| formula | symmetry | system | functional | remark | result | experiment |
|---|---|---|---|---|---|---|
| K₆InTe₄Cl | P6₃mc | Bi-for-Te substitution (4-fold site), 1 out of 16 | r2SCAN | - | cell parameter a 11.40 angstrom; c-axis length 8.106 angstrom; avg. dopant–NN distance 2.863 angstrom; per-atom volume change ΔV/V0 0.655 % | - |
| chalcopyrite AgInTe₂ | - | Se-for-Te substitution, 1 out of 16 | r2SCAN | - | cell parameter a 6.532 angstrom; c-axis length 12.66 angstrom; average distance from the dopant site to its 4 nearest neighbors 2.669 angstrom; per-atom volume change ΔV/V0 -1.184 % | - |
| BaMoO₄ | C2/c | - | r2SCAN | - | cell parameter a 7.946 angstrom; cell parameter along the b axis 12.73 angstrom; c-axis length 5.619 angstrom | - |
| CoPt₃Ni₂ | C2/m | - | r2SCAN | - | cell parameter a 3.809 angstrom; cell parameter along the b axis 11.44 angstrom; c-axis length 7.268 angstrom | - |
| MoO₃ | Pnna | - | HSE06 | - | cell parameter a 5.638 angstrom; cell parameter along the b axis 7.204 angstrom; c-axis length 5.574 angstrom | - |
| FePtPd₂ | P4/mmm | - | PBEsol | - | cell parameter a 3.824 angstrom; c-axis length 3.861 angstrom | - |
| Pb₇S₆Te | R-3m | Bi-for-Pb substitution (site 1 of 4), 14.3% Bi doping | r2SCAN | - | cell parameter a 4.314 angstrom; c-axis length 72.38 angstrom; average distance from the dopant site to its 6 nearest neighbors 3.012 angstrom; per-atom volume change ΔV/V0 0.228 % | - |
| Ir2Si | Pnma | - | r2SCAN | - | cell parameter a 5.280 angstrom; cell parameter along the b axis 3.984 angstrom; c-axis length 7.669 angstrom; volumetric mass density 16.98 g/cm3; mean nearest-neighbour (NN) spacing 2.423 angstrom; average distance from Si to its 7 nearest neighbors 2.476 angstrom | density 17.066 g/cm³ (X-ray) |
| Ga₅Al₃TeSe₇ | P3m1 | Br-for-Se substitution (site 3 of 7), 1 out of 21 | r2SCAN+D3(BJ) | - | cell parameter a 3.791 angstrom; c-axis length 32.64 angstrom; average distance from the dopant site to its 3 nearest neighbors 2.668 angstrom; per-atom volume change ΔV/V0 0.017 % | - |
| Ag2CuSbS4 | I-42m | - | r2SCAN | - | cell parameter a 5.452 angstrom; c-axis length 12.05 angstrom | - |
| Ta₂Si | I4/mcm | Ge-for-Ta substitution, 1 out of 16 | PBEsol | - | cell parameter a 6.156 angstrom; c-axis length 4.997 angstrom; average distance from the dopant site to its 15 nearest neighbors 3.009 angstrom; per-atom volume change ΔV/V0 -0.243 % | - |
| CdHg₃ZnTe₅ | R3m | Sb-for-Te substitution (site 4 of 5), 1 out of 20 | r2SCAN | - | cell parameter a 4.565 angstrom; c-axis length 56.34 angstrom; average distance from the dopant site to its 4 nearest neighbors 2.665 angstrom; per-atom volume change ΔV/V0 -0.449 % | - |
| trigonal LiNbO₃ | - | Br-for-O substitution, 1 out of 24 | r2SCAN | - | cell parameter a 5.310 angstrom; c-axis length 14.13 angstrom; average distance from the dopant site to its 4 nearest neighbors 2.529 angstrom; per-atom volume change ΔV/V0 5.777 % | - |
| Cd₃SnSe₄ | I-42m | Tl-for-Sn substitution, 1 out of 4 | r2SCAN | - | cell parameter a 6.288 angstrom; c-axis length 12.53 angstrom; average distance from the dopant site to its 4 nearest neighbors 2.877 angstrom; per-atom volume change ΔV/V0 -0.242 % | - |
| ScInGe2O7 | C2 | Ca substituting for Sc, 1 in 4 | r2SCAN | - | cell parameter a 6.684 angstrom; cell parameter along the b axis 8.822 angstrom; c-axis length 4.907 angstrom; average distance from the dopant site to its 6 nearest neighbors 2.389 angstrom; per-atom volume change ΔV/V0 1.133 % | - |
| Ti₃Ta₃Ge₄ | C2 | Si-for-Ge substitution (site 2 of 3), 1 out of 12 | r2SCAN | - | cell parameter a 9.548 angstrom; cell parameter along the b axis 9.623 angstrom; c-axis length 3.494 angstrom; average distance from the dopant site to its 9 nearest neighbors 2.611 angstrom; per-atom volume change ΔV/V0 -0.411 % | - |
| Ca₅AuZn₄ | P4/mmm | - | r2SCAN | - | cell parameter a 3.629 angstrom; c-axis length 18.41 angstrom | - |
| ZrSnS2Se2 | P-3m1 | Hf substituting for Sn, 1 in 4 | r2SCAN+D3(BJ) | - | cell parameter a 3.727 angstrom; c-axis length 12.06 angstrom; average distance from the dopant site to its 6 nearest neighbors 2.578 angstrom; per-atom volume change ΔV/V0 0.157 % | - |
| Ba₄CeMn₃O₁₂ | R-3m | P-for-O substitution (6-fold site), 1 out of 36 | PBEsol | not the ground state | cell parameter a 5.788 angstrom; c-axis length 28.82 angstrom; average distance from the dopant site to its 2 nearest neighbors 2.245 angstrom; per-atom volume change ΔV/V0 1.647 % | - |
| Ta₃Ru₄Al | R-3m | - | r2SCAN | - | cell parameter a 4.383 angstrom; c-axis length 21.76 angstrom | - |
| MgAg6Bi | P-6m2 | In substituting for Mg, 1 in 6 | r2SCAN | - | cell parameter a 6.087 angstrom; c-axis length 4.795 angstrom; average distance from the dopant site to its 12 nearest neighbors 3.030 angstrom; per-atom volume change ΔV/V0 0.334 % | - |
| Ni2CuAl4 | C2/m | - | PBEsol | - | cell parameter a 4.108 angstrom; cell parameter along the b axis 4.109 angstrom; c-axis length 21.63 angstrom; β (conventional cell) 95.19 ° | - |
| TiRh3 | Pm-3m | Ag substituting for Rh, 1 in 24 | r2SCAN | - | cell parameter a 3.829 angstrom; average distance from the dopant site to its 12 nearest neighbors 2.748 angstrom; per-atom volume change ΔV/V0 0.663 % | - |
| Mg₂RuPt₉ | P4/mmm | Pd-for-Ru substitution, 1 out of 4 | r2SCAN | - | cell parameter a 3.916 angstrom; c-axis length 11.79 angstrom; average distance from the dopant site to its 12 nearest neighbors 2.790 angstrom; per-atom volume change ΔV/V0 0.088 % | - |